## Heusler Ru2CrSn, neutral Cr-site vacancy (V_Cr), Cr-rich growth conditions
DFT (r2SCAN) results
unrelaxed defect formation energy: 3.00 eV

## Y3Mg3Cu2Au in P-62m
DFT (r2SCAN) results
Au quadrupolar coupling constant CQ (absolute value): 85.7 MHz
position of the highest-frequency peak in the gold NQR spectrum: 42.9 MHz

## Ce2Pt2Cd in P4/mbm
DFT (r2SCAN) results
principal EFG component Vzz at the Pt site: 24.1 ×10²¹ V/m²
asymmetry parameter η of the Pt EFG tensor: 0.58

## GeO2 (germanium(IV) oxide) in Ama2, calculated at 600 K
DFT (r2SCAN) results
percent 4-phonon contribution to τ⁻¹ of heat-carrying phonons: 17
tunnelling contribution as a percentage of thermal conductivity: 11

## Rb2TiSb2Se6 in C2/m
r²SCAN+rVV10 shifted to the HSE06 gap results
α_dir(589 nm): 17 per μm

## SrIrPdSn2 in P4/nmm
DFT (r2SCAN) results
Ir quadrupolar coupling constant CQ (absolute value): 39.0 MHz
position of the highest-frequency peak in the iridium NQR spectrum: 19.5 MHz

## Ba2CoTeO6 in Fm-3m
r²SCAN+U results
lowest magnon velocity: 1.8 km/s

## Co2Ni3Pt3 in Pmmm
DFT (r2SCAN) results
cobalt 3d density of states at the Fermi energy per eV per cobalt atom: 1.06
nickel 3d density of states at the Fermi energy per eV per nickel atom: 0.83
platinum 5d density of states at the Fermi energy per eV per platinum atom: 0.43

## NaLiTiS3 in P2_1/m
r²SCAN shifted to the HSE06 gap results
α_dir(589 nm): 10 per μm

## MgZrNi10 in Pmmm
r²SCAN with spin–orbit coupling results
magnetic anisotropy constant K: 0.48 MJ/m³
magnetocrystalline energy: 0.045 meV per magnetic atom
anisotropy field Ba: 4.0 T
κ (magnetic hardness): 2.54
theoretical (BH)_max: 19 kJ/m³

## NbMoB3 in Cmcm
DFT (r2SCAN) results
hyperbolic bandwidth: 0.00 eV

## C30H30N6O4 in P-1
r²SCAN+rVV10 shifted to the HSE06 gap results
index of refraction n for 589 nm light: 1.21

## I4/mcm TiSb2(101) on Im-3 CoSb3(110)
r²SCAN+rVV10 results
interface dipole barrier: -0.03 eV

## α-dibismuth tritelluride, mobile holes (h⁺)
HSE06 with spin–orbit coupling results
(S²σ/τ)_max at T = 600 K subject to abs(S) ≥ 100 μV/K: 30 ×10¹⁰ W/(m K² s)

## Zr2CuSi in P2_1/m
DFT (r2SCAN) results
ρλ figure of merit along the worst transport axis: 46.8 ×10⁻¹⁶ Ω m²

## Sr2Bi2O7 in Imma, interstitial Sr (Sr_i), in equilibrium with the competing phases the host would decompose into
r²SCAN with HSE06 band edges results
remark: further charges may be stable
formation energy for EF in the middle of the band gap: 1.36 eV